Calculations on CuRhSi (space group P4/nmm, tetragonal) with r²SCAN yield a reflectance (λ = 450 nm) of 56 %, a reflectance (λ = 550 nm) of 54 %, a reflectance (λ = 633 nm) of 52 % and a reflectance (λ = 650 nm) of 51 %.

Calculations on TiZrCSe (space group P63mc, hexagonal) with r²SCAN yield a reflectance (λ = 450 nm) of 32 %, a reflectance (λ = 550 nm) of 40 %, a reflectance (λ = 633 nm) of 45 % and a reflectance (λ = 650 nm) of 47 %.

With r²SCAN, we obtain for Pd5Ga (space group Cmmm) a reflectance (λ = 450 nm) of 57 %, a reflectance (λ = 550 nm) of 63 %, a reflectance (λ = 633 nm) of 68 % and a reflectance (λ = 650 nm) of 68 %.

With r²SCAN, we obtain for GaCa3Ge3 (space group Imm2, orthorhombic) a reflectance (λ = 450 nm) of 46 %, a reflectance (λ = 550 nm) of 38 %, a reflectance (λ = 633 nm) of 32 % and a reflectance (λ = 650 nm) of 32 %.

Calculations on YMg5Sn6 (space group C2/m) with r²SCAN yield a reflectance (λ = 450 nm) of 68 %, a reflectance (λ = 550 nm) of 66 %, a reflectance (λ = 633 nm) of 65 % and a reflectance (λ = 650 nm) of 66 %.

Calculations on Ni6MoV (space group Pmm2, orthorhombic) with r²SCAN yield a reflectance (λ = 450 nm) of 71 %, a reflectance (λ = 550 nm) of 68 %, a reflectance (λ = 633 nm) of 66 % and a reflectance (λ = 650 nm) of 66 %.

Calculations on Ba2FeInO6 (space group P4/mmm) with r2SCAN+U yield a reflectance (λ = 450 nm) of 24 %, a reflectance (λ = 550 nm) of 19 %, a reflectance (λ = 633 nm) of 19 % and a reflectance (λ = 650 nm) of 18 %.

With r²SCAN, we obtain for Ni2SrP4 (space group Fddd, orthorhombic) a reflectance (λ = 450 nm) of 40 %, a reflectance (λ = 550 nm) of 40 %, a reflectance (λ = 633 nm) of 40 % and a reflectance (λ = 650 nm) of 40 %.

Calculations on InMnPd2 (space group P4/mmm, tetragonal) with r²SCAN yield a reflectance (λ = 450 nm) of 51 %, a reflectance (λ = 550 nm) of 48 %, a reflectance (λ = 633 nm) of 46 % and a reflectance (λ = 650 nm) of 48 %.

Calculations on Mg2Na2F7 (space group Fd-3m, cubic) with r²SCAN yield a reflectance (λ = 450 nm) of 1 %, a reflectance (λ = 550 nm) of 0.0 %, a reflectance (λ = 633 nm) of 0.0 % and a reflectance (λ = 650 nm) of 0.0 %.

Calculations on TaV2Ir (space group P42/mmc) with r²SCAN yield a reflectance (λ = 450 nm) of 63 %, a reflectance (λ = 550 nm) of 66 %, a reflectance (λ = 633 nm) of 67 % and a reflectance (λ = 650 nm) of 67 %.

Calculations on CrWTa2 (space group Fm-3m, cubic) with r²SCAN yield a reflectance (λ = 450 nm) of 53 %, a reflectance (λ = 550 nm) of 53 %, a reflectance (λ = 633 nm) of 52 % and a reflectance (λ = 650 nm) of 52 %.